Simulation summary

compound & symmetry & system & method & remark & result \\
\hline
ZnO (P63mc) with Mo on 2.78% of the Zn sites (1.2×10²¹ cm⁻³) & - & periodic array of neutral dopants, at the undoped r2SCAN lattice, site symmetry 3m, no spin-orbit coupling & LAK on r2SCAN geometries & not checked against measurements & Fermi level relative to the conduction band minimum in the rigid-band model of the undoped host with the same number of electrons 1.645 eV; D(EF) for rigid bands of the pure host at matched electron density 3.1e+21 per eV per cm³ \\
conversion of adsorbed H2O and adsorbed bromine into adsorbed HBr and adsorbed OH on Mo(110) & - & - & rev-vdW-DF2 & not checked against measurements & reaction energy with each species adsorbed separately 1.12 eV \\
isolated Nb⁰–Au⁰ atom pair & - & lowest state found, positive when the dipole vector (− to +) points toward Au & scalar-relativistic r2SCAN & - & permanent dipole moment (PDM) at R = 1.4 Å -1.14 D; permanent dipole moment (PDM) at R = 1.5 Å -1.54 D; permanent dipole moment (PDM) at R = 1.6 Å -1.53 D; permanent dipole moment (PDM) at R = 1.8 Å -0.99 D; permanent dipole moment (PDM) at R = 2 Å -1.01 D; permanent dipole moment (PDM) at R = 2.2 Å -1.43 D \\
HfZrO4 & Pc & C on O's site next to a vacancy of O, polar orthorhombic phase, Hf and Zr in alternate (001) planes, charge +3, spin 1/2, on the O site with 1 Hf and 2 Zr at a mean 2.11 Å and the O site with 2 Hf and 1 Zr at a mean 2.11 Å, about C1 symmetry, nucleus: Zr with 7 O at 2.09 to 2.29 Å, 3.18 Å from the atom with the most spin & DD-PBE0 on HSE06 geometries & - & quadrupolar coupling constant of ⁹¹Zr 22.7 MHz; Voronoi spin population of the atom 0.011 electrons \\
CO2* → CO* + O* on Rh(111) precovered with 9.9 O/nm² & - & supercell area of 1.01 nm² & RPBE//rev-vdW-DF2 & not checked against measurements; the layer rearranges into a higher form than its reference, and a lower one may exist; the search may have missed a lower arrangement of the layer & reaction energy with each species adsorbed separately 1.97 eV \\
gaseous GeF(NH2)2 & - & name: diamidofluorogermanium & ωB97M-V//ωB97X-D3(BJ) & - & Ge(4p) character of the hole left by vertical ionisation 31 %; N(2p) character of the hole left by vertical ionisation 29 %; Ge(4s) character of the hole left by vertical ionisation 24 %; F(2p) character of the hole left by vertical ionisation 7 %; hole-orbital weight outside the occupied free-atom shells (vertical ionization) 4 %; rms radius of the orbital vacated by ionization without geometry relaxation 1.7 angstrom \\
F occupying the oxygen site in amorphous 2:2:1 In-Ga-Zn oxide & - & in place of an O atom that had two Ga neighbors at 1.87 and 1.90 Å and one In neighbor at 2.33 Å & HSE06 & a learned potential made the glass; not checked against measurements; one site in one model & (+1/-1) CTL below the CBM -1.05 eV \\
monoclinic ZrO2 & P21/c & vacancy of O next to a vacancy of Zr, charge -3, spin 1/2, on the O site with 3 Zr at a mean 2.09 Å, about C1 symmetry, nucleus: Zr with 7 O at 2.06 to 2.28 Å, 3.39 Å from the atom with the most spin & PBEsol on HSE06 geometries & hardly checked against measurements for such a metal; much of the isotropic part may be the PAW potential's error; the isotropic part is numerically unsure by about 3 MHz; the orbital term is left out, and may be large; the isotropic part lacks core polarization & ⁹¹Zr isotropic hyperfine coupling constant -7.96 MHz \\
the gas-phase dissociation C6F14 → CF3CF2CFCF2CF2CF3 + F & - & parent molecule: perfluorohexane & B2GP-PLYP-D3(BJ)//ωB97X-D3(BJ) & not checked against measurements & bond dissociation energy at 0 K 4.71 eV \\
underdense amorphous InGaZnO4 of density 5.53 g/cm³ & - & O atom (bonded to 1 In, 1 Ga and 2 Zn; to 1 Ga and 2 Zn without the defect; 3.53 Å from the defect) at an O vacancy (charge 0; the missing O was bonded to 1 In, 2 Ga and 1 Zn; nearest metals Ga at 1.7 Å, Zn at 1.8 Å, In at 2.4 Å, Ga at 2.5 Å and Ga at 3.4 Å) & HSE06 on r2SCAN geometries & such values missed their lab check; a learned potential made the glass; the sign means little, as η is near 1 & ¹⁷O quadrupole coupling C_Q (eQV_zz/h) 3.45 MHz \\
the gas-phase reaction TiCl3(OiPr) → TiCl3(OH) + propene & - & - & ωB97M(2)//PBE0-D3(BJ) & not checked against measurements & reaction enthalpy at 298 K 97.5 kJ/mol \\
gas-phase fragmentation of precursor ion Si(NCO)2⁺ to product ion Si(NCO)⁺ and neutral NCO & - & - & ωB97M-V//ωB97X-D3(BJ) & not checked against measurements & dissociation energy at 0 K 2.36 eV \\